Q: What does r2SCAN on HSE06 geometries give for interstitial Al in diamond cubic Si [Fd-3m] (charge +2, spin 1/2, about Td symmetry, nucleus: Si with 4 Si at 2.35 to 2.36 Å, 8.18 Å from the atom with the most spin, mean of 12 alike)?
A: The net unpaired spin inside the atomic Voronoi polyhedron is 0.003 electrons.